DFT results

With r²SCAN, we obtain for SrHgSn₂O₆ in Pmn2₁, no. 31 a bulk modulus B_0 of 170 GPa.

With r²SCAN, we obtain for LiHf₂N₃ in Immm, no. 71 a bulk modulus B_0 of 200 GPa.

Calculations on Li2BeF4 in I-42m with r2SCAN+rVV10 yield a bulk modulus B_0 of 46 GPa.

Calculations on half-Heusler LiMgBi with r²SCAN yield a bulk modulus B_0 of 34 GPa.

Calculations on Dy₂Sc₃S₆ in P-31c, no. 163 with r²SCAN yield a bulk modulus B_0 of 84 GPa.

Calculations on Cs₂RbBiF₆ in P2₁/c, no. 14 with r²SCAN yield a bulk modulus B_0 of 30 GPa.